At the GGA-PBEsol level, a (100) thin film of La₂ScGe₂ (film thickness ~8 Å, plane indexed on the ordered lattice, Y replacing the outermost La atoms) shows a work function φ of 3.14 eV.